DFT results

crystal, system, theory, remark, result
dimerized Si(100)-(2×1) with one terminal Si-H bond per dimer atom, "etch step (*Si)2(*SiH)CH + HCl(g) → (*Si)(*SiH)CH2 + *SiCl (HCl breaking the C-Si back bond; C in place of the reacting Si atom), computational cell spanning 1.18 nm² in the surface plane", r²SCAN+rVV10, this method missed its lab check on barriers, forward barrier from the adsorbed state 1.30 eV; energy of the transition state with respect to the infinitely separated reactants 1.06 eV; reverse barrier height 1.40 eV; overall activation barrier ΔE‡ (largest uphill difference between any state and a subsequent one) 1.30 eV
α-cristobalite SiO2(101) surface with 4.9 NH2 groups per nm², "reaction aniline → NHPh* + H* (by N-H scission, opening one of the surface's Si-O bonds), cell footprint 1.63 nm²", r²SCAN+rVV10, "this method missed its lab check on barriers; the slab has a lower form; the surface is metastable, as it has a lower form", activation energy E_a referenced to the adsorbed state 2.20 eV; energy of the transition state with respect to the separated reactants 1.46 eV